First-principles data

At the rev-vdW-DF2 level, SiHCl3* → SiHCl2* + Cl* over Si-terminated tetragonal WSi2(112) in the presence of 4.0 N(CH3)2 per nm² (simulation cell of 1.24 nm² in the surface plane) (remark: the barrier may be too low, as DFT didn't follow the whole path) shows a Si-Cl distance in the transition state (breaking bond) of 2.74 Å, a magnitude of the transition state's imaginary frequency (rigid slab) of 158 cm-1, a net Bader charge on the adsorbate in the transition state of -0.68 e and a zero-point correction to the forward barrier of -0.07 eV.
At the rev-vdW-DF2 level, the reaction SiCl3N(CH3)2* → SiCl2N(CH3)2* + Cl* on Ni/Si-terminated NiSi(010) (axes b < a < c) shows a Si-Cl distance in the transition state (breaking bond) of 2.09 Å, a magnitude of the transition state's imaginary frequency (rigid slab) of 53 cm-1, a net Bader charge on the adsorbate in the transition state of -0.30 e and a zero-point correction to the forward barrier of -0.01 eV.
According to rev-vdW-DF2, the reaction SiCl3* → SiCl2* + Cl* on Ru/Si-terminated CsCl-type RuSi(110) precovered with 14.4 Si per nm² (0.97 nm² cell) has a Si-Cl distance in the transition state (breaking bond) of 2.45 Å, a magnitude of the transition state's imaginary frequency (rigid slab) of 38 cm-1, a net Bader charge on the adsorbate in the transition state of -0.54 e and a zero-point correction to the forward barrier of -0.03 eV.
According to rev-vdW-DF2, SiCl4* dissociation to SiCl3* and Cl* on N(CH3)2-precovered (3.7 nm⁻²), Si-terminated C54-TiSi2(111) (simulation cell of 1.36 nm² in the surface plane) (remark: the barrier may be too high, as the path starts above the reactants' lowest state) has a Si-Cl distance in the transition state (breaking bond) of 2.44 Å, a magnitude of the transition state's imaginary frequency (rigid slab) of 112 cm-1, a net Bader charge on the adsorbate in the transition state of -0.64 e and a zero-point correction to the forward barrier of -0.05 eV.
At the rev-vdW-DF2 level, SiHCl3* → SiHCl2* + Cl* on TaSi2(10-12), Si-terminated, 3.9 N(CH3)2 nm⁻² precoverage (simulation cell of 1.53 nm² in the surface plane) (remark: the barrier may be too low, as DFT didn't follow the whole path) shows a Si-Cl distance in the transition state (breaking bond) of 2.66 Å, a magnitude of the transition state's imaginary frequency (rigid slab) of 130 cm-1, a net Bader charge on the adsorbate in the transition state of -0.72 e and a zero-point correction to the forward barrier of -0.07 eV.